ωB97M-V/SMD//B3LYP-D4 run on TS2 of the aqueous SiH(OH)2-GeH3 + HF + H3O⁺ reaction (Si–Ge cleavage, cluster model of SiGe), 3 further explicit waters, etchant at 1 mol/L, its parts already together, associative path; at this point: Si-Ge breaks finished: Wiberg bond index of the Si–Ge bond to the leaving group = 0.23, partial charge on the central Si from IAO population analysis = 1.67 e, IAO partial charge of the leaving germanium atom = -0.35 e